compound; system; theory; result
gaseous SnO(OH)2⁺; doublet, cation of: dihydroxooxotin; ωB97X-D3(BJ); "q_Hirshfeld(Sn) 1.16 e; Hirshfeld charge on the terminal O atom bonded to the central Sn -0.09 e; net Hirshfeld charge per coordinated OH group -0.04 e; Hirshfeld Nα − Nβ for the Sn atom 0.03; spin population (Hirshfeld) of the terminal oxygen attached to the central tin 0.97; integrated spin density per hydroxyl ligand (Hirshfeld partitioning) 0.00"
gaseous SnCl3(OPh)⁺; doublet, cation of: trichloro(phenoxo)tin; ωB97X-D3(BJ); "q_Hirshfeld(Sn) 0.68 e; minimum Hirshfeld atomic charge q(Cl) -0.08 e; highest q_Hirshfeld among the Cl atoms -0.05 e; Hirshfeld charge on the phenoxo ligand 0.53 e; Hirshfeld Nα − Nβ for the Sn atom 0.01; Hirshfeld spin density on each chlorine atom 0.00"
gaseous SnCpCl3⁺; doublet, cation of: trichloro(cyclopentadienyl)tin; ωB97X-D3(BJ); "q_Hirshfeld(Sn) 0.60 e; Hirshfeld charge on the Cp ligand 0.68 e; q_Hirshfeld per Cl atom -0.10 e; Hirshfeld Nα − Nβ for the Sn atom 0.02; Hirshfeld spin population on the Cp ligand 0.97; Hirshfeld spin density on each chlorine atom 0.01"
gaseous SnMe3(NHMe)⁺; doublet, cation of: trimethyl(methylamido)tin; ωB97X-D3(BJ); "q_Hirshfeld(Sn) 0.65 e; Hirshfeld charge per methyl ligand -0.02 e; Hirshfeld charge on the methylamido ligand 0.40 e; Hirshfeld Nα − Nβ for the Sn atom 0.02; Hirshfeld spin density on each methyl ligand 0; Hirshfeld spin population on the methylamido ligand 0.95"
gaseous SnCp2⁺; doublet, rearranged, cation of: bis(cyclopentadienyl)tin; ωB97X-D3(BJ); "q_Hirshfeld(Sn) 0.52 e; Hirshfeld Nα − Nβ for the Sn atom 0.03"
gaseous SnCl(NH2); name: amidochlorotin; ωB97X-D3(BJ); "q_Hirshfeld(Sn) 0.43 e; q_Hirshfeld(Cl) -0.28 e; Hirshfeld group charge q(NH2) of the amido ligand -0.15 e"
gaseous SnMe(NH2)2⁻; singlet, anion of: diamido(methyl)tin; ωB97X-D3(BJ); "q_Hirshfeld(Sn) 0.02 e; Hirshfeld partial charge on the methyl (Me) ligand -0.30 e; net charge of each amido ligand from Hirshfeld population analysis -0.36 e"
gaseous SnClI3⁺; doublet, cation of: chlorotriiodotin; ωB97X-D3(BJ); "q_Hirshfeld(Sn) 0.45 e; q_Hirshfeld(Cl) -0.06 e; minimum Hirshfeld atomic charge q(I) 0.14 e; highest q_Hirshfeld among the I atoms 0.24 e; Hirshfeld Nα − Nβ for the Sn atom 0.01; Hirshfeld Nα − Nβ for the Cl atom 0.00"
gaseous SnMe3(OCH2CF3)⁺; doublet, cation of: trimethyl(2,2,2-trifluoroethoxo)tin; ωB97X-D3(BJ); "q_Hirshfeld(Sn) 0.68 e; Hirshfeld charge q of the least positively charged methyl ligand 0.04 e; most positive net charge on a single CH3 ligand from Hirshfeld population analysis 0.27 e; Hirshfeld charge on the 2,2,2-trifluoroethoxo ligand -0.05 e; Hirshfeld Nα − Nβ for the Sn atom 0.14; lowest methyl ligand spin population (Hirshfeld) 0.03"
gaseous SnH3(SH)⁺; doublet, cation of: trihydrido(sulfanyl)tin; ωB97X-D3(BJ); "q_Hirshfeld(Sn) 0.60 e; partial charge (Hirshfeld) per terminal H on the central Sn -0.02 e; total Hirshfeld charge of the mercapto group 0.46 e; Hirshfeld Nα − Nβ for the Sn atom 0.03; unpaired spin population on each terminal H of the central Sn from Hirshfeld analysis 0.01; Hirshfeld spin population on the sulfanyl ligand 0.95"
gaseous SnF2Cl⁻; singlet, anion of: chlorodifluorotin; ωB97X-D3(BJ); "q_Hirshfeld(Sn) 0.20 e; q_Hirshfeld per F atom -0.40 e; q_Hirshfeld(Cl) -0.42 e"
gaseous Sn(OAc); name: (acetato)tin; ωB97X-D3(BJ); "q_Hirshfeld(Sn) 0.27 e; Hirshfeld charge on the acetato ligand -0.27 e; Hirshfeld Nα − Nβ for the Sn atom 0.93; Hirshfeld spin population on the acetato ligand 0.08"
gaseous Sn(acac)2; name: bis(acetylacetonato)tin; ωB97X-D3(BJ); "q_Hirshfeld(Sn) 0.44 e; Hirshfeld charge on each acetylacetonato ligand -0.22 e"
gaseous SnEt⁻; triplet, anion of: ethyltin; ωB97X-D3(BJ); "q_Hirshfeld(Sn) -0.60 e; q_Hirshfeld(Et) -0.40 e; Hirshfeld Nα − Nβ for the Sn atom 1.82; Hirshfeld spin on the Et ligand 0.18"
gaseous SnFCl; name: chlorofluorotin; ωB97X-D3(BJ); "q_Hirshfeld(Sn) 0.57 e; q_Hirshfeld(F) -0.32 e; q_Hirshfeld(Cl) -0.24 e"
gaseous SnFI3⁻; doublet, anion of: fluorotriiodotin; ωB97X-D3(BJ); "q_Hirshfeld(Sn) 0.28 e; q_Hirshfeld(F) -0.34 e; q_Hirshfeld per I atom -0.31 e; Hirshfeld Nα − Nβ for the Sn atom 0.27; Hirshfeld Nα − Nβ for the F atom 0.01; least positive Hirshfeld spin population of any iodine atom 0.23"
gaseous SnMe(OMe)3; name: trimethoxo(methyl)tin; ωB97X-D3(BJ); "q_Hirshfeld(Sn) 0.74 e; Hirshfeld partial charge on the methyl (Me) ligand -0.01 e; partial charge on each coordinated methoxy group in the Hirshfeld scheme -0.24 e"
gaseous SnMe3(iPr)⁺; doublet, cation of: isopropyltrimethyltin; ωB97X-D3(BJ); "q_Hirshfeld(Sn) 0.65 e; Hirshfeld charge per methyl ligand -0.01 e; iPr group charge (Hirshfeld) 0.38 e; Hirshfeld Nα − Nβ for the Sn atom 0.17; Hirshfeld spin density on each methyl ligand 0.03; Hirshfeld spin population on the isopropyl ligand 0.74"